First-principles data

| Crystal | Symmetry | System | Method | Remark | Result |
|---|---|---|---|---|---|
| Rh2Pt | I4/mmm | neutral Rh vacancy, 27-atom cell | r²SCAN | - | mean outward shift of the defect site's first shell of neighbours -0.064 Å; largest shift of a host atom 0.087 Å |
| Pd6 Zn1 Zr1 | No. 123 | neutral zirconium vacancy, 32 atoms per supercell | r²SCAN | - | mean outward shift of the defect site's first shell of neighbours -0.017 Å; largest shift of a host atom 0.057 Å |
| Mg5Rh6Bi | C2/m | neutral Mg vacancy (site 1 of 3), 36-atom cell | r²SCAN | - | mean outward shift of the defect site's first shell of neighbours -0.030 Å; largest shift of a host atom 0.064 Å |
| Au5 Hf1 | No. 12 | neutral gold vacancy (site 3 of 3), 36 atoms per supercell | r²SCAN | - | mean outward shift of the defect site's first shell of neighbours -0.081 Å; largest shift of a host atom 0.325 Å |
| CaGa3Al | I4mm | neutral Ca vacancy, 25-atom cell | r²SCAN | - | mean outward shift of the defect site's first shell of neighbours -0.018 Å; largest shift of a host atom 0.082 Å |
| B1 Ca3 Ir2 | No. 15 | neutral boron vacancy, 24 atoms per supercell | r²SCAN | - | mean outward shift of the defect site's first shell of neighbours -0.074 Å; largest shift of a host atom 0.249 Å |
| Hf1 Ni1 Y1 | No. 129 | neutral nickel vacancy, 24 atoms per supercell | r²SCAN | - | mean outward shift of the defect site's first shell of neighbours -0.062 Å; largest shift of a host atom 0.185 Å |
| La2 Mg1 Pt3 Sn4 | No. 115 | neutral antisite magnesium on the tin sublattice (site 3 of 3), 30 atoms per supercell | r²SCAN | - | mean outward shift of the defect site's first shell of neighbours -0.118 Å; largest shift of a host atom 0.227 Å |
| UPdSb2 | P4/nmm | neutral U-on-Pd antisite, 32-atom cell | PBEsol | - | mean outward shift of the defect site's first shell of neighbours 0.032 Å; largest shift of a host atom 0.261 Å |
| Al2 N7 Sc4 Y1 | No. 12 | neutral antisite yttrium on the scandium sublattice (site 1 of 2), 42 atoms per supercell | r²SCAN | - | mean outward shift of the defect site's first shell of neighbours 0.080 Å; largest shift of a host atom 0.194 Å |
| GeSi6C | Amm2 | neutral Si vacancy (next to 1 C), 64-atom cell | r²SCAN | doubtful: the result may have an error that comes from the set-up or the analysis | mean outward shift of the defect site's first shell of neighbours 0.461 Å |
| Sb4 Y2 Zn1 | No. 115 | neutral antimony vacancy (site 2 of 3), 28 atoms per supercell | r²SCAN | - | mean outward shift of the defect site's first shell of neighbours -0.047 Å; largest shift of a host atom 0.135 Å |
| HfTi3C2N2 | Pmmm | neutral N vacancy (next to 2 Hf and 4 Ti), 32-atom cell | r²SCAN | - | mean outward shift of the defect site's first shell of neighbours 0.084 Å; largest shift of a host atom 0.097 Å |
| F6 W1 Zn1 | No. 148 | neutral zinc vacancy, 32 atoms per supercell | r²SCAN | - | mean outward shift of the defect site's first shell of neighbours 0.121 Å; largest shift of a host atom 0.155 Å |
| Ag1 Co4 Ni3 | No. 115 | neutral nickel vacancy (next to 4 Ag, 4 Co and 4 Ni), 32 atoms per supercell | r²SCAN | - | mean outward shift of the defect site's first shell of neighbours -0.010 Å; largest shift of a host atom 0.122 Å |
| Al1 Mg1 Sc1 Y1 | No. 216 | neutral magnesium vacancy, 32 atoms per supercell | r²SCAN | - | mean outward shift of the defect site's first shell of neighbours -0.130 Å; largest shift of a host atom 0.217 Å |
| CuInHfSe4 | Imma | neutral Se vacancy (next to 1 Cu, 1 Hf and 2 In), 28-atom cell | r²SCAN | - | mean outward shift of the defect site's first shell of neighbours 0.059 Å; largest shift of a host atom 0.579 Å |
| Mg2 N4 Sr1 W1 | No. 31 | neutral nitrogen vacancy (3-fold site), 32 atoms per supercell | r²SCAN | - | mean outward shift of the defect site's first shell of neighbours 0.009 Å; largest shift of a host atom 0.159 Å |
| La8AgGa2 | P-1 | neutral Ga vacancy, 33-atom cell | PBEsol | - | mean outward shift of the defect site's first shell of neighbours -0.065 Å; largest shift of a host atom 0.961 Å |
| Cr2 F8 Mn1 Zn1 | No. 12 | neutral fluorine vacancy (next to 1 Cr and 1 Mn), 24 atoms per supercell | HSE06 | not the ground state | mean outward shift of the defect site's first shell of neighbours -0.256 Å; largest shift of a host atom 0.484 Å |
| La2 Rh3 Si4 Zn1 | No. 115 | neutral antisite zinc on the silicon sublattice (site 1 of 3), 40 atoms per supercell | r²SCAN | - | mean outward shift of the defect site's first shell of neighbours 0.088 Å; largest shift of a host atom 0.097 Å |
| Mo1 Nb4 Si3 | No. 15 | neutral molybdenum vacancy, 32 atoms per supercell | r²SCAN | - | mean outward shift of the defect site's first shell of neighbours -0.106 Å; largest shift of a host atom 0.129 Å |
| Ba2 Ga4 Pt5 | No. 69 | neutral platinum vacancy (site 2 of 3), 33 atoms per supercell | r²SCAN | doubtful: the result may have an error that comes from the set-up or the analysis | mean outward shift of the defect site's first shell of neighbours -0.016 Å |
| N1 O1 P1 | No. 24 | neutral phosphorus vacancy, 48 atoms per supercell | HSE06 | - | mean outward shift of the defect site's first shell of neighbours -0.179 Å; largest shift of a host atom 0.916 Å |
| Cs2 S3 Si1 | No. 12 | neutral silicon vacancy, 36 atoms per supercell | HSE06 | - | mean outward shift of the defect site's first shell of neighbours -0.308 Å; largest shift of a host atom 2.041 Å |
| Co1 Mo1 Ni2 | No. 139 | neutral antisite cobalt on the nickel sublattice, 36 atoms per supercell | r²SCAN | - | mean outward shift of the defect site's first shell of neighbours -0.008 Å; largest shift of a host atom 0.021 Å |
| C1 N1 Nb1 Zr1 | No. 156 | neutral niobium vacancy, 36 atoms per supercell | r²SCAN | - | mean outward shift of the defect site's first shell of neighbours 0.111 Å; largest shift of a host atom 0.150 Å |
| Ca2 Rh3 Ru1 Si4 | No. 115 | neutral calcium vacancy, 30 atoms per supercell | r²SCAN | - | mean outward shift of the defect site's first shell of neighbours -0.011 Å; largest shift of a host atom 0.029 Å |
| ordered W0.875Mo0.125N | No. 3 | neutral tungsten vacancy (site 3 of 4), 32 atoms per supercell | r²SCAN | - | mean outward shift of the defect site's first shell of neighbours 0.067 Å; largest shift of a host atom 0.133 Å |
| N1 Sc2 Y1 | No. 166 | neutral scandium vacancy, 36 atoms per supercell | PBEsol | - | mean outward shift of the defect site's first shell of neighbours 0.174 Å; largest shift of a host atom 0.186 Å |
| Ca1 Ir4 Si2 | No. 136 | neutral iridium vacancy, 28 atoms per supercell | r²SCAN | - | mean outward shift of the defect site's first shell of neighbours -0.033 Å; largest shift of a host atom 0.083 Å |
| LuPtSn | P31m | neutral Sn-on-Pt antisite (next to 3 Lu and 6 Sn), 27-atom cell | r²SCAN | - | mean outward shift of the defect site's first shell of neighbours 0.113 Å; largest shift of a host atom 0.168 Å |